- a-Al$_2$O$_3$ with a surface OH coverage of 7.2 per nm², reaction C4H10O3P* + H* → BuPO3H2 at a full inhibitor layer of butylphosphonic acid (bound by BuPO3H2 + OH* → PC4H10O3* + H2O; 5.4 per nm²), cell footprint 1.11 nm²: transition-state theory on ωB97M-V//r²SCAN+rVV10 (remark: r2SCAN+rVV10 missed its lab check on layers' densities and losses; a higher saddle may lie on the way; one patch of a glass that a learned potential made; the slab has a lower form) forward Arrhenius activation energy at 250 °C 1.15 eV, lg(k$_{forward}$/s⁻¹) at 250 °C 1.9
- amorphous HfO2 with 6.7 OH per nm², reaction C4H4N* + H* → pyrrole at a full inhibitor layer of pyrrole (bound by pyrrole + OH* → C4H4N* + H2O; 3.3 per nm²), 1.19 nm² cell: transition-state theory on rev-vdW-DF2//r²SCAN+rVV10 (remark: r2SCAN+rVV10 missed its lab check on layers' densities and losses; one patch of a glass that a learned potential made) forward Arrhenius activation energy at 250 °C 0.38 eV, lg(k$_{forward}$/s⁻¹) at 250 °C 9.2, log10 k$_r$ (reverse reaction, k$_r$ in s⁻¹) at 250 °C 11.1, Arrhenius desorption energy E$_{des}$ of the gaseous product, T = 250 °C 0.57 eV, log10[k$_{des}$(product) (s⁻¹)] at 250 °C 11.3